Relaxed structures from a DFT study of the reaction O-Ta(NtBu)(NEt2)2* + H2O → O-Ta(NtBu)(NEt2)(OH)* + HNEt2 (co-reactant's ligand exchange; following O-H* + Ta(NtBu)(NEt2)3 → O-Ta(NtBu)(NEt2)2* + HNEt2; the grafted Ta is bonded to one O and one OH of the surface) on hydroxylated hexagonal La2O3(0001), with 10.0 OH per nm²

They can include metastable forms and reference structures, such as a clean host or a free molecule. Learned potentials proposed many of the starting structures, and made any amorphous part.

A slab (C12H42La36N3O61Ta), relaxed in r2SCAN+rVV10 with the first 45 atoms held:
155
Lattice="11.7859 0 0 -5.893 10.2069 0 0 0 30" pbc="T T F"
O 1.963 1.134 6
O 5.892 1.134 6
O 9.82 1.134 6
O -0.001 4.536 6
O 3.927 4.536 6
O 7.856 4.536 6
O -1.966 7.938 6
O 1.963 7.938 6
O 5.892 7.938 6
La -0.001 2.267 6.603
La 3.928 2.267 6.603
La 7.856 2.267 6.603
La -1.965 5.67 6.603
La 1.963 5.67 6.603
La 5.892 5.67 6.603
La -3.93 9.072 6.603
La -0.001 9.072 6.603
La 3.928 9.072 6.603
O 3.926 0 8.106
O 7.855 0 8.106
O 11.784 0 8.106
O 1.962 3.402 8.106
O 5.891 3.402 8.106
O 9.82 3.402 8.106
O -0.002 6.805 8.106
O 3.926 6.805 8.106
O 7.855 6.805 8.106
La 1.96 1.131 9.585
La 5.888 1.131 9.585
La 9.817 1.131 9.585
La -0.005 4.533 9.585
La 3.924 4.533 9.585
La 7.853 4.533 9.585
La -1.969 7.936 9.585
La 1.96 7.936 9.585
La 5.888 7.936 9.585
O -0.004 2.265 10.241
O 3.924 2.265 10.241
O 7.853 2.265 10.241
O -1.968 5.668 10.241
O 1.96 5.668 10.241
O 5.889 5.668 10.241
O -3.933 9.07 10.241
O -0.004 9.07 10.241
O 3.924 9.07 10.241
O 5.877 1.036 12.023
O 1.89 1.16 12.047
O 9.888 1.179 12.045
O 5.889 7.938 11.961
O 3.968 4.571 12.093
O 7.785 4.576 12.079
O -1.922 7.881 12.125
O 1.939 7.899 12.113
O 0.01 4.572 12.268
La 3.904 2.226 12.666
La 7.854 2.226 12.67
La -2.059 5.626 12.748
La 5.877 5.782 12.731
La -3.974 9.079 12.746
La 0.005 9.053 12.653
La -0.006 2.256 12.791
La 2.061 5.658 12.793
La 3.978 9.1 12.753
O 5.861 2.796 14.171
O 5.968 9.874 14.244
O 2.516 3.19 14.337
O 9.204 3.254 14.319
O -4.022 7.165 14.314
O 4.055 7.249 14.269
O 3.642 0.123 14.419
O 8.118 0.26 14.413
H 5.878 3.669 14.647
O 0.041 8.631 15
O -1.663 5.838 15.132
O 5.863 5.173 15.216
O 1.754 5.813 15.207
O -0.073 2.376 15.325
La 5.878 0.776 15.647
La 1.948 1.313 15.712
La 5.868 7.805 15.733
La 9.672 1.409 15.805
La 8.065 4.702 15.811
La 3.71 4.564 15.916
La -2.026 7.983 15.878
La 2.059 7.98 16.05
La 0.01 4.624 16.2
O 4.161 2.219 16.698
O 7.427 2.438 16.662
O 4.218 9.405 16.805
O -4.096 9.418 16.912
O 4.017 6.575 17.18
O 7.886 6.669 17.264
O 0.037 6.884 17.31
O 1.81 3.512 17.411
O -1.931 3.617 17.375
O 1.264 9.861 17.5
H 4.315 2.067 17.647
H 7.548 2.331 17.61
O -1.3 9.759 17.591
H -4.136 8.889 17.716
H 4.029 9.19 17.726
H -2.184 10.046 17.844
H 5.658 3.859 18.078
H 3.895 6.895 18.084
H 7.933 6.566 18.219
H -0.05 7.322 18.171
H 2.129 3.299 18.292
H 9.687 3.539 18.318
H 8.929 0.89 18.509
H 2.417 0.834 19.063
C 5.476 3.977 19.15
H -1.794 6.446 19.078
Ta 0.234 9.974 19.091
H 4.415 4.195 19.303
O 2.894 7.901 19.343
H -0.646 1.172 19.496
H 6.033 4.854 19.49
H 2.12 7.346 19.499
C 8.991 1.007 19.595
H 6.97 2.526 19.623
N 5.132 1.519 19.659
H 2.595 8.782 19.697
H 8.885 2.089 19.811
H 0.535 5.886 19.802
C 5.931 2.723 19.9
H 4.688 9.744 19.888
H -2.784 7.586 20.018
N -0.263 8.497 20.029
H -2.681 9.793 20.046
N 7.875 0.258 20.146
C 2.824 0.607 20.054
C 10.392 0.6 20.055
C -2.022 6.804 20.085
H 3.487 2.606 20.396
C 3.907 1.591 20.457
H -2.434 5.971 20.665
H 1.993 0.65 20.761
C 0.288 6.229 20.813
C -0.753 7.359 20.757
H 5.957 2.939 20.981
H 10.542 0.807 21.116
H 1.201 6.568 21.308
H -0.095 5.371 21.372
H 4.148 1.44 21.524
C 7.766 0.367 21.606
H 6.706 0.429 21.879
H 8.217 1.315 21.936
H 2.022 8.476 22.072
C -1.1 7.797 22.188
H -1.857 8.583 22.162
H 3.563 9.32 22.184
C 2.493 9.412 22.374
H -0.214 8.194 22.685
H -1.485 6.96 22.777
H 2.342 9.537 23.449

A slab (C12H42La36N3O61Ta), relaxed in r2SCAN+rVV10 with the first 45 atoms held:
155
Lattice="11.7859 0 0 -5.893 10.2069 0 0 0 30" pbc="T T F"
O 1.963 1.134 6
O 5.892 1.134 6
O 9.82 1.134 6
O -0.001 4.536 6
O 3.927 4.536 6
O 7.856 4.536 6
O -1.966 7.938 6
O 1.963 7.938 6
O 5.892 7.938 6
La -0.001 2.267 6.603
La 3.928 2.267 6.603
La 7.856 2.267 6.603
La -1.965 5.67 6.603
La 1.963 5.67 6.603
La 5.892 5.67 6.603
La -3.93 9.072 6.603
La -0.001 9.072 6.603
La 3.928 9.072 6.603
O 3.926 0 8.106
O 7.855 0 8.106
O 11.784 0 8.106
O 1.962 3.402 8.106
O 5.891 3.402 8.106
O 9.82 3.402 8.106
O -0.002 6.805 8.106
O 3.926 6.805 8.106
O 7.855 6.805 8.106
La 1.96 1.131 9.585
La 5.888 1.131 9.585
La 9.817 1.131 9.585
La -0.005 4.533 9.585
La 3.924 4.533 9.585
La 7.853 4.533 9.585
La -1.969 7.936 9.585
La 1.96 7.936 9.585
La 5.888 7.936 9.585
O -0.004 2.265 10.241
O 3.924 2.265 10.241
O 7.853 2.265 10.241
O -1.968 5.668 10.241
O 1.96 5.668 10.241
O 5.889 5.668 10.241
O -3.933 9.07 10.241
O -0.004 9.07 10.241
O 3.924 9.07 10.241
O 5.878 1.049 12.008
O 1.905 1.131 12.02
O 7.773 4.587 12.049
O 5.884 7.937 11.989
O 9.889 1.207 12.07
O 3.957 4.572 12.117
O 1.953 7.922 12.109
O -1.908 7.857 12.152
O 0.001 4.557 12.271
La 0.007 9.073 12.644
La 3.896 2.207 12.675
La 7.834 2.249 12.694
La 5.877 5.766 12.732
La 3.981 9.133 12.747
La 0.037 2.233 12.795
La -2.068 5.601 12.773
La 2.037 5.667 12.765
La -3.949 9.064 12.758
O 5.8 2.766 14.186
O -5.677 9.918 14.238
O 2.459 3.11 14.341
O 4.001 7.358 14.336
O 3.644 0.108 14.419
O 8.109 0.346 14.403
O 8.995 3.361 14.439
O -4.014 7.15 14.438
H 5.885 3.654 14.635
O 0.103 8.688 14.977
O 1.784 5.765 15.142
O -1.641 5.857 15.119
O 5.812 5.15 15.151
O -0.169 2.38 15.298
La 5.905 0.812 15.69
La 1.862 1.242 15.706
La 5.848 7.842 15.74
La 9.553 1.523 15.881
La 3.682 4.494 15.888
La -1.916 8.026 15.863
La 8.026 4.864 15.952
La 2.108 7.978 15.976
La 0.013 4.634 16.176
O 4.097 2.145 16.695
O 4.273 9.472 16.743
O 7.308 2.584 16.775
O -4.008 9.27 16.907
O 0.162 6.891 17.225
O 3.815 6.536 17.282
O 1.771 3.457 17.381
O -1.93 3.663 17.397
O 1.481 9.931 17.474
H 4.223 2.064 17.648
O 6.744 6.408 17.649
O -1.103 9.704 17.624
H 7.376 2.443 17.727
H 4.058 9.355 17.675
H -4.07 8.921 17.803
O -2.706 6.752 17.948
H -1.96 10.04 17.909
H 5.921 6.141 18.069
H 0.146 7.326 18.099
H -3.712 6.618 18.157
H 3.652 6.599 18.228
H 2.032 3.263 18.284
H 9.68 3.562 18.336
H 9.114 0.999 18.516
H 5.362 3.657 18.477
H -2.124 6.455 18.653
Ta 0.499 9.902 19.1
H 3.041 1.194 19.155
H 1.849 6.073 19.267
H 11.305 0.41 19.434
H 3.862 3.678 19.437
H -0.566 5.697 19.407
C 4.955 3.67 19.494
C 9.217 0.987 19.603
H 4.304 9.258 19.73
H -2.336 8.995 19.83
N 5.068 1.154 19.856
H 9.453 2.021 19.91
N 0.351 8.253 19.868
C 10.406 0.098 19.974
H 5.26 4.609 19.965
N 7.945 0.551 20.13
C 3.637 0.957 20.066
C 5.486 2.48 20.302
H 6.575 2.513 20.274
C 1.872 6.399 20.312
C -0.597 6.062 20.438
H 2.69 7.112 20.448
C -2.651 9.769 20.534
H -1.564 6.533 20.644
C 0.538 7.077 20.671
H -3.736 9.709 20.659
H 3.283 1.678 20.817
H 2.062 5.526 20.945
H 10.626 0.142 21.042
H -0.495 5.197 21.099
H 5.189 2.629 21.355
H -2.174 9.543 21.489
C 7.913 0.501 21.592
H 6.881 0.298 21.893
H 7.863 2.65 21.976
H 2.614 9.856 21.958
H 9.466 1.934 22.163
C 0.545 7.443 22.162
C 8.398 1.76 22.31
H -0.376 7.97 22.422
H 1.387 8.097 22.387
H 0.623 6.549 22.787
H 8.232 1.653 23.384

A slab (C12H42La36N3O61Ta), relaxed in r2SCAN+rVV10 with the first 45 atoms held:
155
Lattice="11.7859 0 0 -5.893 10.2069 0 0 0 30" pbc="T T F"
O 1.963 1.134 6
O 5.892 1.134 6
O 9.82 1.134 6
O -0.001 4.536 6
O 3.927 4.536 6
O 7.856 4.536 6
O -1.966 7.938 6
O 1.963 7.938 6
O 5.892 7.938 6
La -0.001 2.267 6.603
La 3.928 2.267 6.603
La 7.856 2.267 6.603
La -1.965 5.67 6.603
La 1.963 5.67 6.603
La 5.892 5.67 6.603
La -3.93 9.072 6.603
La -0.001 9.072 6.603
La 3.928 9.072 6.603
O 3.926 0 8.106
O 7.855 0 8.106
O 11.784 0 8.106
O 1.962 3.402 8.106
O 5.891 3.402 8.106
O 9.82 3.402 8.106
O -0.002 6.805 8.106
O 3.926 6.805 8.106
O 7.855 6.805 8.106
La 1.96 1.131 9.585
La 5.888 1.131 9.585
La 9.817 1.131 9.585
La -0.005 4.533 9.585
La 3.924 4.533 9.585
La 7.853 4.533 9.585
La -1.969 7.936 9.585
La 1.96 7.936 9.585
La 5.888 7.936 9.585
O -0.004 2.265 10.241
O 3.924 2.265 10.241
O 7.853 2.265 10.241
O -1.968 5.668 10.241
O 1.96 5.668 10.241
O 5.889 5.668 10.241
O -3.933 9.07 10.241
O -0.004 9.07 10.241
O 3.924 9.07 10.241
O 5.877 1.038 12.022
O 1.891 1.159 12.047
O 9.889 1.18 12.046
O 5.888 7.939 11.961
O 3.97 4.569 12.094
O 7.783 4.576 12.079
O -1.922 7.88 12.121
O 1.94 7.901 12.118
O 0.007 4.569 12.268
La 3.903 2.223 12.67
La 7.854 2.226 12.673
La -2.061 5.629 12.748
La 5.878 5.784 12.733
La 0.003 9.055 12.651
La -0.003 2.254 12.796
La 2.059 5.653 12.781
La -3.971 9.077 12.75
La 3.982 9.106 12.751
O 5.863 2.787 14.174
O 2.508 3.185 14.337
O 9.194 3.258 14.327
O -4.035 7.158 14.314
O 4.051 7.269 14.282
O 5.988 9.868 14.254
O 3.638 0.118 14.428
O 8.123 0.257 14.418
H 5.871 3.658 14.651
O 0.036 8.64 14.993
O -1.672 5.85 15.128
O 5.847 5.174 15.216
O 1.749 5.809 15.182
O -0.088 2.37 15.327
La 5.882 0.773 15.666
La 1.937 1.308 15.718
La 5.869 7.812 15.74
La 9.656 1.418 15.828
La 8.055 4.715 15.804
La 3.697 4.566 15.919
La -2.015 7.991 15.898
La 2.074 7.985 15.996
La 0.003 4.629 16.183
O 4.15 2.211 16.688
O 7.41 2.457 16.675
O 4.241 9.42 16.807
O -4.049 9.44 16.96
O 3.982 6.592 17.176
O 7.861 6.677 17.264
O 0.045 6.887 17.284
O 1.798 3.523 17.393
O -1.938 3.633 17.379
O 1.333 9.848 17.487
H 4.352 2.07 17.627
H 7.511 2.383 17.629
O -1.245 9.743 17.615
H -4.127 8.884 17.742
H 4.019 9.215 17.723
H -2.134 10.041 17.843
H 5.658 3.859 18.076
H 3.864 6.913 18.083
H 0.001 7.323 18.149
H 7.902 6.569 18.219
H 2.088 3.295 18.28
H 9.69 3.586 18.327
H 8.877 1.072 18.56
H -1.774 6.52 19.007
C 5.409 3.977 19.134
Ta 0.338 9.964 19.103
H 4.333 4.153 19.226
H -0.647 1.267 19.351
H 5.905 4.881 19.499
O 3.039 7.832 19.498
C 9.012 1.069 19.647
N 5.209 1.497 19.605
H 3.23 2.266 19.638
H 2.248 7.299 19.644
H 3.37 0.519 19.684
H 2.711 8.746 19.708
H 4.748 9.821 19.742
H 6.946 2.628 19.772
H 0.549 5.872 19.752
C 5.872 2.756 19.933
H -2.705 7.718 19.934
C 10.456 0.668 19.961
H 8.884 2.116 19.978
C -2.003 6.882 20.012
N -0.166 8.483 20.031
C 3.825 1.439 20.066
N 7.967 0.2 20.175
H -2.484 6.073 20.573
C -0.721 7.352 20.721
C 0.278 6.184 20.766
H 10.709 0.842 21.008
H 5.775 2.986 21.004
H -0.149 5.319 21.282
H 1.182 6.482 21.305
C 3.654 1.456 21.583
C 2.189 10.176 21.619
H 2.605 1.309 21.849
H 1.499 9.367 21.865
H 3.196 9.815 21.863
H 4.243 0.653 22.031
H 3.973 2.403 22.022
H -1.829 8.55 22.145
H 8.397 2.038 22.237
C -1.083 7.754 22.158
H 6.721 1.486 22.341
C 7.76 1.184 22.481
H -1.489 6.905 22.714
H -0.2 8.121 22.685
H 7.911 0.951 23.537

A slab (C12H42La36N3O61Ta), relaxed in r2SCAN+rVV10 with the first 45 atoms held:
155
Lattice="11.7859 0 0 -5.893 10.2069 0 0 0 30" pbc="T T F"
O 1.963 1.134 6
O 5.892 1.134 6
O 9.82 1.134 6
O -0.001 4.536 6
O 3.927 4.536 6
O 7.856 4.536 6
O -1.966 7.938 6
O 1.963 7.938 6
O 5.892 7.938 6
La -0.001 2.267 6.603
La 3.928 2.267 6.603
La 7.856 2.267 6.603
La -1.965 5.67 6.603
La 1.963 5.67 6.603
La 5.892 5.67 6.603
La -3.93 9.072 6.603
La -0.001 9.072 6.603
La 3.928 9.072 6.603
O 3.926 0 8.106
O 7.855 0 8.106
O 11.784 0 8.106
O 1.962 3.402 8.106
O 5.891 3.402 8.106
O 9.82 3.402 8.106
O -0.002 6.805 8.106
O 3.926 6.805 8.106
O 7.855 6.805 8.106
La 1.96 1.131 9.585
La 5.888 1.131 9.585
La 9.817 1.131 9.585
La -0.005 4.533 9.585
La 3.924 4.533 9.585
La 7.853 4.533 9.585
La -1.969 7.936 9.585
La 1.96 7.936 9.585
La 5.888 7.936 9.585
O -0.004 2.265 10.241
O 3.924 2.265 10.241
O 7.853 2.265 10.241
O -1.968 5.668 10.241
O 1.96 5.668 10.241
O 5.889 5.668 10.241
O -3.933 9.07 10.241
O -0.004 9.07 10.241
O 3.924 9.07 10.241
O 5.875 1.057 12.03
O 1.893 1.163 12.037
O 9.888 1.169 12.038
O 5.886 7.914 11.985
O 3.971 4.583 12.096
O 7.785 4.59 12.085
O -1.916 7.888 12.104
O 1.937 7.901 12.111
O 0.006 4.551 12.248
La 3.902 2.229 12.682
La 7.858 2.23 12.679
La -2.045 5.636 12.745
La 5.881 5.755 12.734
La -3.948 9.087 12.731
La 0.004 9.07 12.654
La 3.964 9.104 12.738
La -0.008 2.237 12.808
La 2.038 5.647 12.776
O 5.87 2.892 14.162
O 5.996 9.875 14.197
O 9.208 3.242 14.33
O -3.986 7.17 14.333
O 3.646 0.183 14.401
O 8.102 0.282 14.377
O 2.521 3.192 14.357
O 3.994 7.299 14.354
H 5.862 3.71 14.713
O 0.019 8.654 14.977
O -1.638 5.825 15.095
O 1.712 5.785 15.143
O -0.079 2.331 15.337
O 5.83 5.279 15.354
La 5.907 7.909 15.636
La 5.872 0.789 15.666
La 1.972 1.326 15.749
La 9.631 1.415 15.838
La 8.073 4.722 15.801
La 3.664 4.597 15.933
La -1.991 7.955 15.935
La 2.043 7.982 15.974
La -0.003 4.602 16.188
O 4.171 2.251 16.706
O 7.396 2.48 16.656
O 4.178 9.351 16.701
O -4.044 9.357 16.886
O 0.01 6.875 17.266
O 1.789 3.485 17.399
O -1.931 3.58 17.356
O 1.355 9.864 17.416
O -3.536 6.461 17.475
H 4.401 2.097 17.64
H 7.45 2.403 17.614
O 3.462 6.444 17.556
O -1.209 9.727 17.588
H -4.307 8.992 17.739
H 4.153 9.192 17.651
H -2.084 9.999 17.887
H -0.004 7.311 18.134
H 5.685 3.896 18.187
H 6.635 6.84 18.182
H 5.01 6.909 18.178
O 5.851 7.432 18.244
H 2.125 3.281 18.276
H 9.639 3.544 18.292
H -3.03 6.341 18.285
H 2.927 6.317 18.347
H 8.883 1.062 18.476
H -0.59 1.085 19.144
Ta 0.427 9.927 19.088
H -1.313 6.119 19.197
C 5.466 3.956 19.258
H 4.393 4.13 19.382
H 3.378 0.543 19.604
C 9.076 1.014 19.552
N 5.257 1.457 19.575
H 4.721 9.665 19.552
H 5.979 4.832 19.662
H 1.104 6.023 19.652
C 10.506 0.521 19.782
H 3.319 2.284 19.814
H 7.007 2.568 19.798
H 9.023 2.057 19.919
C 5.935 2.689 19.978
N -0.073 8.447 20.02
N 8.02 0.19 20.111
C 3.893 1.381 20.089
C -1.523 6.475 20.208
H -2.394 7.136 20.191
C 0.931 6.329 20.689
H 10.826 0.668 20.814
H -1.757 5.61 20.837
C -0.305 7.24 20.762
H 1.812 6.866 21.047
H 5.849 2.855 21.061
H 0.798 5.427 21.294
C 2.345 10.059 21.514
C 3.793 1.18 21.599
H 3.315 9.558 21.637
H 1.582 9.335 21.791
H 4.36 0.292 21.885
H 2.752 1.044 21.902
H 8.914 1.805 22.227
H 4.188 2.034 22.151
C -0.603 7.577 22.232
H -1.493 8.206 22.296
H 7.18 1.513 22.413
C 8.165 1.044 22.464
H 0.229 8.115 22.687
H -0.78 6.667 22.812
H 8.339 0.722 23.494

A slab (C12H40La36N3O60Ta), relaxed in r2SCAN+rVV10 with the first 45 atoms held:
152
Lattice="11.7859 0 0 -5.893 10.2069 0 0 0 30" pbc="T T F"
O 1.963 1.134 6
O 5.892 1.134 6
O 9.82 1.134 6
O -0.001 4.536 6
O 3.927 4.536 6
O 7.856 4.536 6
O -1.966 7.938 6
O 1.963 7.938 6
O 5.892 7.938 6
La -0.001 2.267 6.603
La 3.928 2.267 6.603
La 7.856 2.267 6.603
La -1.965 5.67 6.603
La 1.963 5.67 6.603
La 5.892 5.67 6.603
La -3.93 9.072 6.603
La -0.001 9.072 6.603
La 3.928 9.072 6.603
O 3.926 0 8.106
O 7.855 0 8.106
O 11.784 0 8.106
O 1.962 3.402 8.106
O 5.891 3.402 8.106
O 9.82 3.402 8.106
O -0.002 6.805 8.106
O 3.926 6.805 8.106
O 7.855 6.805 8.106
La 1.96 1.131 9.585
La 5.888 1.131 9.585
La 9.817 1.131 9.585
La -0.005 4.533 9.585
La 3.924 4.533 9.585
La 7.853 4.533 9.585
La -1.969 7.936 9.585
La 1.96 7.936 9.585
La 5.888 7.936 9.585
O -0.004 2.265 10.241
O 3.924 2.265 10.241
O 7.853 2.265 10.241
O -1.968 5.668 10.241
O 1.96 5.668 10.241
O 5.889 5.668 10.241
O -3.933 9.07 10.241
O -0.004 9.07 10.241
O 3.924 9.07 10.241
O 5.878 1.044 12.02
O 1.891 1.163 12.048
O 9.89 1.175 12.043
O 5.886 7.93 11.965
O 3.97 4.575 12.092
O 7.783 4.581 12.079
O -1.925 7.883 12.12
O 1.941 7.897 12.124
O 0.008 4.566 12.257
La 0.002 9.06 12.648
La 3.907 2.226 12.672
La 7.856 2.227 12.671
La -2.057 5.63 12.748
La 5.882 5.778 12.738
La -0.007 2.253 12.794
La 2.053 5.647 12.78
La -3.972 9.08 12.751
La 3.984 9.104 12.754
O 5.871 2.816 14.167
O 5.983 9.864 14.241
O 2.536 3.199 14.35
O 9.213 3.263 14.31
O -4.042 7.152 14.312
O 4.041 7.281 14.326
O 3.639 0.145 14.418
O 8.124 0.256 14.397
H 5.867 3.672 14.667
O 0.027 8.65 14.979
O -1.667 5.849 15.126
O 1.741 5.803 15.177
O -0.07 2.377 15.324
O 5.838 5.195 15.255
La 5.884 0.782 15.665
La 1.959 1.324 15.725
La 5.884 7.822 15.746
La 9.664 1.423 15.81
La 8.061 4.72 15.799
La 3.688 4.579 15.93
La -2.01 7.993 15.91
La 2.067 8.002 15.958
La 0.001 4.634 16.198
O 7.431 2.452 16.639
O 4.169 2.235 16.716
O 4.252 9.428 16.767
O -4.085 9.414 16.904
O 3.874 6.628 17.278
O 7.897 6.659 17.276
O 0.02 6.904 17.264
O 1.802 3.521 17.411
O -1.945 3.624 17.377
O 1.379 9.843 17.46
H 7.545 2.379 17.591
O -1.204 9.747 17.574
H 4.373 2.083 17.657
H 3.981 9.291 17.681
H -4.114 8.958 17.751
H -2.045 10.099 17.883
H 5.74 3.879 18.037
H 0 7.325 18.137
H -3.789 6.574 18.229
H 3.884 6.672 18.238
H 2.116 3.311 18.295
H 9.694 3.578 18.327
H 8.929 1.025 18.622
H -1.65 6.407 19.043
H 2.541 0.905 19.068
C 5.632 3.981 19.121
Ta 0.401 9.949 19.105
H 11.219 0.866 19.321
H 4.586 4.208 19.347
H 6.229 4.84 19.441
H 7.131 2.5 19.5
N 5.273 1.523 19.58
C 9.089 0.906 19.7
H 0.753 6.005 19.745
H 4.635 9.476 19.655
C 6.104 2.703 19.821
C 10.487 0.327 19.929
C 2.965 0.645 20.045
H -2.686 7.473 20.019
N -0.221 8.526 20.04
H -2.567 9.821 20.01
H 9.082 1.929 20.122
C -1.883 6.73 20.06
N 7.983 0.106 20.198
C 4.087 1.59 20.437
H 3.686 2.615 20.428
H -2.244 5.866 20.627
C -0.644 7.346 20.736
H 2.154 0.7 20.774
C 0.486 6.304 20.762
H 6.187 2.896 20.904
H 10.797 0.409 20.971
H 1.372 6.729 21.238
H 0.186 5.411 21.32
H 4.367 1.393 21.487
C 2.241 9.932 21.598
H 1.476 9.186 21.81
H 3.212 9.444 21.761
C -1.025 7.722 22.177
H -1.813 8.478 22.168
H 8.729 1.667 22.403
H 6.995 1.333 22.49
C 7.987 0.884 22.579
H -1.383 6.849 22.73
H -0.165 8.135 22.707
H 8.114 0.536 23.607

A slab (C12H40La36N3O60Ta), relaxed in r2SCAN+rVV10 with the first 45 atoms held:
152
Lattice="11.7859 0 0 -5.893 10.2069 0 0 0 30" pbc="T T F"
O 1.963 1.134 6
O 5.892 1.134 6
O 9.82 1.134 6
O -0.001 4.536 6
O 3.927 4.536 6
O 7.856 4.536 6
O -1.966 7.938 6
O 1.963 7.938 6
O 5.892 7.938 6
La -0.001 2.267 6.603
La 3.928 2.267 6.603
La 7.856 2.267 6.603
La -1.965 5.67 6.603
La 1.963 5.67 6.603
La 5.892 5.67 6.603
La -3.93 9.072 6.603
La -0.001 9.072 6.603
La 3.928 9.072 6.603
O 3.926 0 8.106
O 7.855 0 8.106
O 11.784 0 8.106
O 1.962 3.402 8.106
O 5.891 3.402 8.106
O 9.82 3.402 8.106
O -0.002 6.805 8.106
O 3.926 6.805 8.106
O 7.855 6.805 8.106
La 1.96 1.131 9.585
La 5.888 1.131 9.585
La 9.817 1.131 9.585
La -0.005 4.533 9.585
La 3.924 4.533 9.585
La 7.853 4.533 9.585
La -1.969 7.936 9.585
La 1.96 7.936 9.585
La 5.888 7.936 9.585
O -0.004 2.265 10.241
O 3.924 2.265 10.241
O 7.853 2.265 10.241
O -1.968 5.668 10.241
O 1.96 5.668 10.241
O 5.889 5.668 10.241
O -3.933 9.07 10.241
O -0.004 9.07 10.241
O 3.924 9.07 10.241
O 5.877 1.045 12.02
O 1.891 1.16 12.045
O 9.892 1.178 12.046
O 5.884 7.932 11.966
O 3.97 4.575 12.097
O 7.781 4.581 12.078
O -1.923 7.88 12.121
O 1.945 7.899 12.126
O 0.007 4.564 12.26
La 0.002 9.061 12.647
La 3.905 2.223 12.676
La 7.854 2.227 12.675
La -2.059 5.627 12.746
La 5.882 5.779 12.739
La -0.002 2.251 12.798
La 2.051 5.646 12.778
La -3.968 9.077 12.751
La 3.985 9.108 12.753
O 5.866 2.814 14.172
O 2.522 3.186 14.349
O 9.191 3.267 14.324
O -4.045 7.146 14.315
O 4.045 7.303 14.332
O 6.007 9.86 14.251
O 3.637 0.134 14.417
O 8.124 0.269 14.403
H 5.865 3.673 14.668
O 0.035 8.655 14.974
O -1.666 5.849 15.118
O 1.754 5.797 15.172
O -0.088 2.37 15.322
O 5.829 5.197 15.255
La 5.884 0.782 15.674
La 1.941 1.307 15.725
La 5.883 7.829 15.746
La 9.644 1.438 15.831
La 8.054 4.732 15.803
La 3.686 4.561 15.937
La -2.001 7.993 15.901
La 2.076 7.998 15.953
La 0.002 4.634 16.187
O 4.149 2.212 16.708
O 7.403 2.475 16.673
O 4.257 9.437 16.774
O -4.055 9.424 16.94
O 0.025 6.906 17.242
O 3.875 6.624 17.27
O 7.9 6.675 17.29
O 1.792 3.518 17.401
O -1.945 3.646 17.373
O 1.386 9.838 17.451
H 4.386 2.065 17.641
H 7.491 2.401 17.629
O -1.201 9.724 17.584
H -4.092 8.874 17.73
H 3.98 9.304 17.687
H -2.064 10.059 17.853
H 5.695 3.884 18.105
H 0.009 7.333 18.112
H -3.771 6.56 18.239
H 3.889 6.666 18.23
H 2.085 3.273 18.283
H 9.685 3.598 18.321
H 8.888 1.097 18.566
H -1.616 6.398 19.026
Ta 0.417 9.94 19.098
C 5.449 3.97 19.168
H -0.602 1.073 19.282
H 4.371 4.135 19.266
N 5.24 1.481 19.547
H 3.355 0.577 19.581
C 9.052 1.029 19.647
H 5.947 4.861 19.561
H 0.833 5.983 19.571
H 4.668 9.663 19.655
H 3.308 2.317 19.803
H 6.986 2.601 19.766
C 10.472 0.518 19.901
C 5.911 2.722 19.928
H 9.002 2.067 20.028
N -0.137 8.483 20.03
C 3.877 1.408 20.068
C -1.796 6.69 20.063
H -2.586 7.446 20.087
N 7.98 0.204 20.172
H -2.139 5.81 20.618
C 0.615 6.233 20.613
C -0.517 7.27 20.696
H 10.77 0.644 20.942
H 5.81 2.915 21.006
H 0.348 5.314 21.143
H 1.522 6.643 21.064
C 3.787 1.2 21.578
C 2.251 10.081 21.585
H 1.491 9.341 21.83
H 3.225 9.601 21.755
H 4.343 0.303 21.854
H 2.746 1.08 21.889
H 4.2 2.045 22.132
C -0.815 7.562 22.176
H 8.746 1.843 22.318
H -1.634 8.278 22.26
H 7.013 1.514 22.427
C 8.004 1.068 22.525
H -1.099 6.648 22.703
H 0.062 7.984 22.669
H 8.137 0.755 23.563
